Calculated properties

crystal  space group  system  method  result
BaAgCu2Cl6  P-1  -  r2SCAN+U+rVV10  nearest-neighbour Cu–Cl distance 2.19 Å; nearest-neighbour Ag–Cl distance 2.55 Å; nearest-neighbour Ba–Cl distance 3.05 Å
Y6CO2N2  #12  -  r²SCAN  Drude plasma energy ħΩ_p 3.28 eV; √⟨v_F²⟩ 5.21 ×10⁵ m/s; ρλ 24.4 ×10⁻¹⁶ Ω m²; minimum plasma frequency 2.77 eV; largest principal value of ωp 3.60 eV; resistivity–mean free path product along the best axis 19.7 ×10⁻¹⁶ Ω m²
ScCoIr2Ga4  R-3m  193Ir Mössbauer spectrum  r²SCAN  isomer shift (IS) at the Ir site relative to Ir metal -0.04 mm/s
WPt6In  #123  -  r²SCAN  Drude plasma energy ħΩ_p 3.15 eV; √⟨v_F²⟩ 3.54 ×10⁵ m/s; ρλ 19.5 ×10⁻¹⁶ Ω m²; minimum plasma frequency 2.57 eV; largest principal value of ωp 3.41 eV; resistivity–mean free path product along the best axis 16.9 ×10⁻¹⁶ Ω m²
In4BiTe2  #12  -  r2SCAN+rVV10  average volume per atom 32.6 Å³/atom
SrRh2SiP  I4mm  -  r²SCAN  formation energy per atom -1.01 eV atom⁻¹
BaMnO(BO3)  #62  -  r2SCAN+U  elastic tensor component C11 138 GPa; elastic tensor component C12 73.5 GPa; elastic tensor component C13 48.6 GPa; elastic tensor component C22 184 GPa; elastic tensor component C23 62.5 GPa; elastic tensor component C33 156 GPa
C18H30N4S2  #2  -  r2SCAN+rVV10  C 2p PDOS per atom integrated over occupied states 2.9; C 2p-band center vs. VBM (occupied states) -5.26 eV; H 1s PDOS per atom integrated over occupied states 0.6; H 1s-band center vs. VBM (occupied states) -5.35 eV; N 2p PDOS per atom integrated over occupied states 3.3; N 2p-band center vs. VBM (occupied states) -4.69 eV